Crystal, System, Theory, Remark, Result
cluster of 3 Ni atoms on the bare RuO2(110) surface, "most stable structure located, not reacted with the substrate", PBEsol, the same calculation in r2SCAN+rVV10 missed its lab check; includes a change of the slab's own moment; rests on an intact structure that is metastable against reacting with the surface; the slab's magnetism may be an artefact, island binding energy per atom with respect to well-separated adatoms (> 0 if bound) 0.53 eV; detachment energy of one atom to an isolated adatom 0.90 eV
"initially bare diamond(100), with symmetric dimers (2×1), after adsorbing 4.0 HCl per nm²", "reaction HCl(g) → HCl(surface, split or whole), lateral cell area of 1.01 nm²", HSE06//r²SCAN+rVV10, r2SCAN+rVV10 missed its lab check on metals; r2SCAN+rVV10's magnetism here may be an artefact, "integral reaction energy at this coverage, averaged from zero coverage -3.27 eV; avg. reaction energy, initial coverage 1.0 nm⁻², final coverage as stated -3.28 eV"
clean α-Al2O3(1-102) surface, "ordered monolayer of the phosphonic acid C4H11O3P (R-PO(OH)2 → RPO3H* + H*, R = butyl, H* on a surface anion), 2.74 molecules per square nanometre, with 2 in the computational cell", rev-vdW-DF2, "not checked against measurements; protons moved, so the layer isn't quite the equation's product", reaction energy per molecule relative to the uncoated surface and gas-phase molecules (negative = favorable) -4.29 eV; reaction energy per unit area relative to the uncoated surface and gas-phase molecules (negative = favorable) -11.7 eV/nm²
oxygen interstitial near the heterointerface of an amorphous HfO2 film on amorphous InGa3Zn2O8, "5.9 Å into the amorphous InGa3Zn2O8 from interface 1, bonded to 1 Ga + 1 O + 1 Zn at charge 0, bonded to 3 Ga at charge -2", HSE06, one site in one model; its depth differs with its charge, "spin-only total magnetic moment of the supercell, charge state -2 0.00 μ_B; O–Ga bond length, the shortest bond of the O atom, in charge state -2 1.835 Å; atomic charge of O in the intrinsic atomic orbital basis, charge state -2 -0.80 e"